{"formula": "the reaction Si3H8* → SiH3SiH2* + SiH3* on Ru/Si-terminated CsCl-type RuSi(110) precovered with 14.4 Si per nm²", "case": "0.97 nm² cell", "xc": "r2SCAN+rVV10//rev-vdW-DF2", "remark": "the same calculation in rev-vdW-DF2 missed its lab check on clean surfaces' barriers; the clean surface was searched harder than the layer; it binds differently on the clean surface", "ETS(covered) − ETS(clean), both relative to the gas phase [eV]": 3.48}
{"formula": "HCOOH(ads) → HCOO(ads) + H(ads) on Mo(321) at a CO precoverage of 9.0 nm⁻²", "case": "slab area 1.11 × 10⁻¹⁴ cm² per cell", "xc": "optB88-vdW//rev-vdW-DF2", "remark": "the same calculation in rev-vdW-DF2 missed its lab check on clean surfaces' barriers; the layer has a lower arrangement that the search missed; the search may have missed a lower arrangement of the layer", "ETS(covered) − ETS(clean), both relative to the gas phase [eV]": 0.70}
{"formula": "reaction Al(CH3CH(CH2)CH3)3* → Al(CH3CH(CH2)CH3)2* + CH3CH(CH2)CH3* on Al-terminated RuAl(100) precovered with 1.2 dmbd per nm²", "case": "1.61 nm² cell, dmbd: 2,3-dimethylbutadiene", "xc": "RPBE//rev-vdW-DF2", "remark": "the clean surface was searched harder than the layer; it binds differently on the clean surface", "ETS(covered) − ETS(clean), both relative to the gas phase [eV]": 1.98}
{"formula": "the reaction Rh(CH2CHCHCH2)(Cp)* → Rh(CH2CHCCH2)(Cp)* + H* on Rh(111) precovered with 1.9 (Cp) per nm²", "case": "1.57 nm² cell", "xc": "r2SCAN+rVV10//rev-vdW-DF2", "remark": "the same calculation in rev-vdW-DF2 missed its lab check on clean surfaces' barriers; DFT didn't follow the whole path; the slab's lower magnetic state isn't used; it binds differently on the clean surface", "ETS(covered) − ETS(clean), both relative to the gas phase [eV]": 1.24}
{"formula": "the reaction Ni(CH2CHCH2)2* → Ni(CH2CHCH2)(CH2CCH2)* + H* on Ni-terminated δ-Ni2Si(100) (axes b < a < c) precovered with 7.6 H per nm²", "case": "1.05 nm² cell", "xc": "RPBE//rev-vdW-DF2", "remark": "the layer rearranges into a higher form than its reference, and a lower one may exist; the barrier may be too low, as DFT didn't follow the whole path; it binds differently on the clean surface", "ETS(covered) − ETS(clean), both relative to the gas phase [eV]": 0.64}
{"formula": "elementary step HCN* → CH* + N* on the Si-terminated (101̄2) surface of NbSi₂ at a preadsorbed Si coverage of 3.9 nm⁻²", "case": "slab area 1.53 × 10⁻¹⁴ cm² per cell", "xc": "r2SCAN+rVV10//rev-vdW-DF2", "remark": "the same calculation in rev-vdW-DF2 missed its lab check on clean surfaces' barriers; the search may have missed a lower arrangement of the layer; the clean surface was searched harder than the layer", "ETS(covered) − ETS(clean), both relative to the gas phase [eV]": 0.71}
{"formula": "elementary step MoF₆* → MoF₅* + F* on the Si termination of Mo₃Si(110) at 14.8 nm⁻² H precoverage", "case": "slab area 1.35 × 10⁻¹⁴ cm² per cell", "xc": "RPBE//rev-vdW-DF2", "remark": "it binds differently on the clean surface", "ETS(covered) − ETS(clean), both relative to the gas phase [eV]": -0.49}
{"formula": "adsorbed SiHCl₃ → adsorbed SiCl₃ + adsorbed H on Ni/Si-terminated NiSi(111) bearing 0.6 iPr-dad ligands per nm²", "case": "1.54 nm² cell, iPr-dad: 1,4-diisopropyl-1,4-diazabutadiene", "xc": "RPBE//rev-vdW-DF2", "remark": "the clean surface's cell may differ in width", "ETS(covered) − ETS(clean), both relative to the gas phase [eV]": -0.09}
{"formula": "reaction Ru(CH2CHCH2)2(cod)* → Ru(CH2CHCH2)(cod)* + CH2CHCH2* on Ru(0001) precovered with 7.5 NH per nm²", "case": "1.59 nm² cell, cod: 1,5-cyclooctadiene", "xc": "optB88-vdW//rev-vdW-DF2", "remark": "the same calculation in rev-vdW-DF2 missed its lab check on clean surfaces' barriers; the layer has a lower arrangement that the search missed; it binds differently on the clean surface; the clean surface's value is doubtful", "ETS(covered) − ETS(clean), both relative to the gas phase [eV]": 1.28}
{"formula": "reaction Sc(acac)3* → Sc(acac)2* + acac* on Al/Sc-terminated Al3Sc(111) precovered with 10.3 Sc per nm²", "case": "2.03 nm² cell, acac: acetylacetonate", "xc": "RPBE//rev-vdW-DF2", "remark": "the saddle has no imaginary mode on a rigid slab; it binds differently on the clean surface", "ETS(covered) − ETS(clean), both relative to the gas phase [eV]": -6.75}
{"formula": "surface step SiH₃N(CH₃)₂* → N(CH₃)₂* + SiH₃* on Si-terminated tetragonal WSi₂(112) with a preadsorbed O coverage of 12.9 nm⁻²", "case": "slab area 1.24 × 10⁻¹⁴ cm² per cell", "xc": "rev-vdW-DF2", "remark": "this method missed its lab check on clean surfaces' barriers; the surface itself rearranges; may include a further rebuilding of the surface; it binds differently on the clean surface", "ETS(covered) − ETS(clean), both relative to the gas phase [eV]": 1.02}
{"formula": "CCCHCCC* → CCHCC* + C2* on the Al/Ir-terminated IrAl(110) surface with 15.6 preadsorbed Al atoms/nm²", "case": "slab area 1.02 × 10⁻¹⁴ cm² per cell", "xc": "r2SCAN+rVV10//rev-vdW-DF2", "remark": "the same calculation in rev-vdW-DF2 missed its lab check on clean surfaces' barriers; the barrier may be too high, as the path starts above the reactants' lowest state", "ETS(covered) − ETS(clean), both relative to the gas phase [eV]": 0.56}
{"formula": "elementary step SiH₄* → SiH₃* + H* on the Si termination of TaSi₂(101̄2) at 6.5 nm⁻² I precoverage", "case": "slab area 1.53 × 10⁻¹⁴ cm² per cell", "xc": "RPBE//rev-vdW-DF2", "remark": "the barrier may be far too high, as the path may not begin at the reactant's lowest pose; the surface itself rearranges; the layer rearranges into a higher form than its reference, and a lower one may exist; the search may have missed a lower arrangement of the layer; getting through the layer probably has a higher barrier; it binds differently on the clean surface", "ETS(covered) − ETS(clean), both relative to the gas phase [eV]": 1.99}
{"formula": "reaction Ni(acac)2* → Ni(acac)* + acac* on Al/Ni-terminated NiAl(110) precovered with 11.0 H per nm²", "case": "1.64 nm² cell, acac: acetylacetonate", "xc": "rev-vdW-DF2", "remark": "this method missed its lab check on clean surfaces' barriers; the saddle has no imaginary mode on a rigid slab; DFT didn't follow the whole path; the saddle is mainly another motion than the bond's breaking; the clean surface's value is doubtful; it binds differently on the clean surface", "ETS(covered) − ETS(clean), both relative to the gas phase [eV]": 0.14}
{"formula": "step Si₃H₈* + Br* -> SiH₃SiH₂SiH₂* + HBr* on Si-terminated tetragonal MoSi₂(112) at 6.5 Br per nm² precoverage", "case": "slab area 1.24 × 10⁻¹⁴ cm² per cell", "xc": "RPBE//rev-vdW-DF2", "remark": "the layer has a lower arrangement that the search missed; the barrier may be too high, as the path starts above the reactants' lowest state; the surface itself rearranges; the layer rearranges into a higher form than its reference, and a lower one may exist", "ETS(covered) − ETS(clean), both relative to the gas phase [eV]": 2.54}
{"formula": "reaction SiH3N(CH3)2* → N(CH3)2* + SiH3* on Si-terminated CoSi2(111) precovered with 3.4 (EtCp) per nm²", "case": "slab area 1.49 × 10⁻¹⁴ cm² per cell", "xc": "rev-vdW-DF2", "remark": "this method missed its lab check on clean surfaces' barriers; the layer has a lower arrangement that the search missed; it binds differently on the clean surface; the clean surface's cell may differ in width; the clean surface's value is doubtful", "ETS(covered) − ETS(clean), both relative to the gas phase [eV]": 1.42}
{"formula": "H₂* → 2 H* on the (100) facet of CoSi, Co/Si-terminated and precovered with 17.9 H per nm²", "case": "slab area 1.17 × 10⁻¹⁴ cm² per cell", "xc": "r2SCAN+rVV10//rev-vdW-DF2", "remark": "the same calculation in rev-vdW-DF2 missed its lab check on clean surfaces' barriers; getting through the layer probably has a higher barrier; the slab's lower magnetic state isn't used; it binds differently on the clean surface; the top lies below the separated reactants or products", "ETS(covered) − ETS(clean), both relative to the gas phase [eV]": 0.33}
{"formula": "elementary step Si₂H₆* → SiH₃SiH₂* + H* on the Si termination of NiSi₂(111) at 15.6 nm⁻² Ni precoverage", "case": "slab area 1.15 × 10⁻¹⁴ cm² per cell", "xc": "rev-vdW-DF2", "remark": "this method missed its lab check on clean surfaces' barriers; the surface itself rearranges; it binds differently on the clean surface", "ETS(covered) − ETS(clean), both relative to the gas phase [eV]": -2.34}
{"formula": "the reaction Ir(acac)3* → Ir(acac)2* + acac* on Ir(211) precovered with 2.2 B per nm²", "case": "1.82 nm² cell, acac: acetylacetonate", "xc": "RPBE//rev-vdW-DF2", "remark": "DFT didn't follow the whole path; the clean surface's value is doubtful", "ETS(covered) − ETS(clean), both relative to the gas phase [eV]": -0.11}
{"formula": "reaction Cu(dmap)2* → Cu(CH3N(CH3)CH2CH(CH2)O)(dmap)* + H* on Al-terminated θ-CuAl2(001) precovered with 15.9 Al per nm²", "case": "1.83 nm² cell, dmap: 1-dimethylamino-2-propoxide", "xc": "optB88-vdW//rev-vdW-DF2", "remark": "the same calculation in rev-vdW-DF2 missed its lab check on clean surfaces' barriers; the surface itself rearranges; the clean surface was searched harder than the layer; only an estimate, as no saddle converged; it binds differently on the clean surface", "ETS(covered) − ETS(clean), both relative to the gas phase [eV]": 0.81}
{"formula": "reaction Al(CH3)* → Al* + CH3* on Al-terminated γ-TiAl(110) precovered with 11.0 C per nm²", "case": "slab area 1.37 × 10⁻¹⁴ cm² per cell", "xc": "RPBE//rev-vdW-DF2", "remark": "the layer has a lower arrangement that the search missed; the saddle has no imaginary mode on a rigid slab; the surface itself rearranges; counts from the reactant's rearranged layer; may include a further rebuilding of the surface", "ETS(covered) − ETS(clean), both relative to the gas phase [eV]": -0.66}